First-principles data

## AlN(10-10), outermost Al atoms each bonded to one NH2, outermost N atoms each bonded to one H, reaction N-AlMe(OiPr)* + NH3 → N-Al(NH2)(OiPr)* + CH4 (co-reactant's ligand exchange; following N-H* + AlMe2(OiPr) → N-AlMe(OiPr)* + CH4; the grafted Al is bonded to one N and one NH2 of the surface), periodic surface cell, 0.93 nm²
r²SCAN+rVV10 results
length of the new Al-N bond in the product: 1.81 Å
length of the new H-N bond in the product: 1.03 Å